Simulation summary

Within the relaxation of a second structure type (r2SCAN+rVV10), zinc-blende GaSb (F-43m) is found to have an E<sub>g</sub>(rock salt) − E<sub>g</sub>(starting phase) at the DFT level of -0.52 eV and a volume change on transformation to the rock-salt structure of -18.1 %. Within r2SCAN, BaMg<sub>2</sub>O<sub>3</sub>(310) surface (C2/m) is found to have a specific surface energy of 0.78 J/m2. Y<sub>2</sub>Ir<sub>2</sub>Si (Immm) was studied in r2SCAN, where its shear modulus equals 40 GPa and its E equals 109 GPa. Ruddlesden–Popper Sr3Ti2O7 (I4/mmm) was studied in r2SCAN, where its K<sub>0</sub> equals 154 GPa. Within r2SCAN, ordered YSe<sub>0.5</sub>S<sub>0.5</sub> (R3m) is found to have a shear modulus of 54 GPa and an E of 135 GPa. Within r2SCAN, A15-type V<sub>3</sub>Ge (non-spin-polarized) is found to have a shear modulus of 55.7 GPa and an E of 153 GPa. Within r2SCAN, indium fluoride (InF<sub>3</sub>) (R-3c) is found to have a crystal density of 4.83 g/cm^3, a ΔE vs. competing phases of -919 meV atom⁻¹ and an E<sub>coh</sub> per atom of 4.06 eV atom⁻¹. Experimentally, it has a density of 4.39 g/cm³ (hexagonal, 298 K) and a cohesive energy of 4.31 eV per atom (heats of formation). Within r2SCAN+DMFT at 600 K, Cu<sub>3</sub>InO<sub>6</sub> (Cmmm) is found to have a share of the density of states projected onto magnetic ions at the poorer gap edge in dynamical mean-field theory (0 if there is no gap or a wide band sets it) of 0.00 %. Within r2SCAN, TiV<sub>3</sub> (P4/nmm) is found to have a crystal density of 5.66 g/cm^3, a ΔE vs. competing phases of 25 meV atom⁻¹, an E<sub>coh</sub> per atom of 4.66 eV atom⁻¹ and a total density of states (TDOS) at E<sub>F</sub> of 1.22 per eV per atom. Li<sub>2</sub>Cd<sub>2</sub>O<sub>3</sub> (R-3m) was studied in HSE06, where its theoretical band-gap energy equals 2.46 eV. Within rev-vdW-DF2, rhombohedral Sb2Te3 (R-3m) is found to have a crystal density of 6.35 g/cm^3, a ΔE vs. competing phases of -31 meV atom⁻¹ and a total density of states (TDOS) at E<sub>F</sub> of 0.00 per eV per atom. Experiment gives it a density of 6.4918 g/cm³ (powder, X-ray density, XRD Rietveld refinement). Within r2SCAN+DMFT at 600 K with a fixed double counting, Fe<sub>3</sub>Rh<sub>4</sub>Ge (P4/mmm) is found to have a share of the density of states projected onto magnetic ions at the poorer gap edge in dynamical mean-field theory (0 if there is no gap or a wide band sets it) of 0.00 %.